r²SCAN predicts that the Al-H pair (Al_Ge–H_i) in germanium (at the measured lattice, charge 0, Cs symmetry, atom: the defect's Al, with 1 H and 3 Ge as neighbours) (remark: the cell may be too small) has a single-atom (Einstein) wavenumber (stiffest axis, with all other atoms held) of 364 cm-1, a single-atom (Einstein) wavenumber (middle axis, with all other atoms held) of 364 cm-1 and a single-atom (Einstein) wavenumber (softest axis, with all other atoms held) of 285 cm-1.

r²SCAN gives the C-Y pair (C_O–Y_Zr) in monoclinic zirconium dioxide (charge +3, at a 3-fold site of O, C1 symmetry, atom: the defect's C, with 2 O and 2 Zr as neighbours) a single-atom (Einstein) wavenumber (stiffest axis, with all other atoms held) of 1076 cm-1, a single-atom (Einstein) wavenumber (middle axis, with all other atoms held) of 980 cm-1 and a single-atom (Einstein) wavenumber (softest axis, with all other atoms held) of 505 cm-1.